1. clean rutile TiO$_{2}$(110), ordered monolayer of the thiol C2H6S (R-SH → RS* + H*, R = ethyl, H* on a surface anion), 3.49 molecules per nm², 2 per cell: optB88-vdW on rev-vdW-DF2 geometries (remark: this kind of calculation missed its lab check; sensitive to the slab's thickness; such changes were mostly too negative; protons moved, so the layer isn't quite the equation's product) change in work function on coating (the step in the vacuum level, with no band bending) -1.29 eV
2. a single Co adatom on bare NiAl(110): RPBE (remark: the same calculation in r2SCAN+rVV10 missed its lab check on barriers) hopping diffusion barrier in the easiest direction 0.435 eV
3. gaseous Ta(OH)F4: ωB97X-D3(BJ) dipole moment 2.24 D
4. a-In-Ga-O (cation ratio In:Ga = 3:1), O atom (bonded to 2 In and 1 Ga; 2.87 Å from the defect) at interstitial H (charge -1; as H on metal; nearest metals Ga at 1.6 Å, In at 2.4 Å, In at 3.1 Å, In at 3.3 Å and Ga at 3.6 Å): LAK on r2SCAN geometries (remark: such values missed their lab check; a learned potential made the glass; usually not the lowest form at this charge; includes a lasting rearrangement of the glass) quadrupole coupling C_Q of ¹⁷O 3.20 MHz
5. monoclinic zirconia (space group P2$_{1}$/c, No. 14), Hf$_{Zr}$-Si$_{Zr}$ pair, charge 0, atom: Si with 4 O at 1.64 to 1.71 Å, part of the defect: DFT (r2SCAN) Bader charge of Si (ground state) 3.15 e
6. In-doped polar orthorhombic ZrO$_{2}$ (Pca2₁) with In on 6.25% of cation sites and charge-compensating vacancies on 1.56% of O sites, clamped to the polar phase's (111) plane at +2% biaxial strain, in its own lowest orientation, one quasi-random Zr30In2O63 cell: HSE06 on r2SCAN+rVV10 geometries (remark: not checked against measurements) highest filled level relative to the polar Pca21 film's (aligned at the anions) 0.00 eV, lowest empty level relative to the polar Pca21 film's (aligned at the anions) 0.00 eV
7. the gas-phase protolysis SiH2FI + HF → SiH2F2 + HI: transition-state theory with Eckart tunneling on CCSD(T)//ωB97X-D3(BJ) (remark: the same calculation in ωB97M-V missed its lab check on rates; its basis overbinds saddles with such heavy atoms, so the barrier is probably too low) log10 of the rate constant in cm³ molecule⁻¹ s⁻¹ (100 °C, high-pressure limit) -26.2, log10 of the rate constant in cm³ molecule⁻¹ s⁻¹ (200 °C, high-pressure limit) -23.4, log10 of the rate constant in cm³ molecule⁻¹ s⁻¹ (300 °C, high-pressure limit) -21.6, log10 of the rate constant in cm³ molecule⁻¹ s⁻¹ (400 °C, high-pressure limit) -20.2
8. fluorine loss from adsorbed SiF$_{3}$CH$_{3}$ (SiF$_{3}$CH$_{3}$* → SiF$_{2}$CH$_{3}$* + F*) on the Ni/Si-terminated NiSi(010) slab with bulk axes b < a < c: optB88-vdW//rev-vdW-DF2 (remark: not checked against measurements) reaction energy (each species adsorbed separately) -0.55 eV
9. amorphous multicomponent oxide with In, Ga and Zn cations in a mole ratio of 3:2:1, O atom (bonded to 3 In and 1 Ga; 2.79 Å from the defect) at an O vacancy holding two H (charge +2; as one H on metal and a hydroxyl; the missing O was bonded to 2 In and 1 Ga; nearest metals In at 2.0 Å, In at 2.1 Å, Ga at 2.8 Å, Ga at 3.0 Å and Ga at 3.4 Å): DFT (r2SCAN) (remark: such values missed their lab check; a learned potential made the glass) quadrupole coupling C_Q of ¹⁷O -1.53 MHz, field-gradient asymmetry η 0.39
10. α-quartz silica (space group P3$_{2}$21, No. 154), Zr$_{Si}$-Zr$_{Si}$ pair, charge +1, spin 1/2, about C1 symmetry, nucleus: O with 1 Si at 1.62 Å and 1 Zr at 1.90 Å, 2.51 Å from the atom with the most spin: hybrid DFT (HSE06) isotropic ¹⁷O hyperfine coupling a -6.73 MHz, axial ¹⁷O hyperfine coupling b (A∥ = a + 2b) -7.90 MHz, quadrupole coupling eQVzz/h of ¹⁷O -2.67 MHz, field-gradient asymmetry η 0.36, net spin on the atom (in its Voronoi cell) 0.042 electrons, net s spin on the atom (in its PAW sphere) 0.001 electrons
11. adsorbate-free wurtzite-type ZnO(10$\bar{1}$0), Zr atom (in C9H17N2Zr; bonded to 2 N and 5 C, and to 2 O of the surface) of the adsorbed product of the step ZrCp(NMe2)3 → Zr(C5H5)(NMe2)2* + NMe2*, coverage 0.75 per nm²: HSE06 ΔSCF on r2SCAN+rVV10 geometries (remark: not checked against measurements; the product may have lower forms; less sure for a transition metal in a compound) core-level Zr 3d5/2 binding-energy shift (relative to Zr bonded to 3 N and 5 C in gaseous ZrCp(NMe2)3) 1.64 eV
12. a-Ta$_{72}$Si$_{18}$C$_{10}$, melt-quenched: LDA on PBEsol geometries (remark: a learned potential made the glass) density of states at the Fermi level 0.61 states/(eV atom)
13. bcc W Σ9 (114)[1$\bar{1}$0] symmetrical tilt grain boundary containing O, interstitial, 1.17 solute atoms per nm²: DFT (r2SCAN) shortest O-W distance 2.07 Å, Bader charge of the O solute -1.28 e, expansion normal to the boundary, relative to the clean one 0.07 Å
14. TiSi$_{2}$ (titanium disilicide) (space group Cmcm, No. 63), point defect I$_{i}$, most stable site, I takes a site of Si and pushes that atom out, I next to 6 Ti and 9 Si, host Si displaced off the lattice sites, I taken from I2 gas: DFT (r2SCAN) (remark: not checked against measurements; the lowest interstitial has a host atom off its site, which may take a high barrier to reach; the small cell strains the interstitial, raising its energy) solution energy (without zero-point energy) 8.73 eV, solution energy (with zero-point energy) 8.75 eV
15. H interstitial in amorphous In-Hf-Zn-O (In:Hf:Zn = 3:1:2), Fermi level at the conduction band minimum, against ½H2: DD-PBE0 (remark: a learned potential made the glass; the activation energy is too high, to judge by measurements on In-Ga-Zn oxides) standard deviation over samples of the lowest formation energy plus long-range migration barrier (charge +1) 0.08 eV
16. a-Ta$_{3}$N$_{5}$, one N2 molecule, at one cell's lowest site, centred 2.54 Å from the nearest atom of the undisturbed glass, closest contact N to Ta 2.33 Å: r2SCAN on r2SCAN+rVV10 geometries (remark: not checked against measurements; a learned potential made the glass; bonds of the glass change; for the intact gas, which may also react with the glass) solution energy (from the free gas, negative if bound) 1.33 eV